DFT results

According to DFT-PBEsol, neutral boron in an interstitial position in NbP2 (niobium diphosphide) (C2/m, no. 12) (supercell size: 36 atoms, chemical potential limit: P-rich) has a formation energy of 1.60 eV.
According to PBE+D3(BJ), a neutral Si-on-Ge antisite in GeSiO4 (P21/c) (36-atom cell, from the pure elements) (remark: doubtful: it includes the strain energy of another functional's geometry) has a formation energy of -3.11 eV.
According to DFT-PBEsol, neutral hydrogen in an interstitial position in AlAg (P3m1, no. 156) (supercell size: 32 atoms, chemical potential limit: Ag-rich) has a formation energy of 0.61 eV.
According to DFT-PBEsol, a neutral Ni-on-Si antisite (next to 1 Co and 3 Ni) in CoNi2Si6 (P-3m1) (36-atom cell, from the pure elements) has a formation energy of 0.43 eV.
According to DFT-PBEsol, a neutral selenium-on-tellurium antisite in Mg3Se2Te (P-3m1, no. 164) (pure-element reservoirs, 54-atom supercell) has a formation energy of -0.94 eV.
At the DFT-PBEsol level, a neutral zirconium-on-hafnium antisite in ZrHfN2 (I4_1/amd, no. 141) (pure-element reservoirs, 32-atom supercell) (remark: doubtful) shows a formation energy of 0.01 eV.
At the DFT-PBE level, a neutral La interstitial in hexagonal La2O3 (P-3m1) (under +2% of biaxial strain in the (0001) plane, 30-atom cell, O-rich) shows a formation energy of 13.12 eV.
At the DFT-PBEsol level, a neutral selenium-site vacancy (site 5 of 5) in Zn6SSe5 (P3m1, no. 156) (pure-element reservoirs, 36-atom supercell) shows a formation energy of 3.50 eV.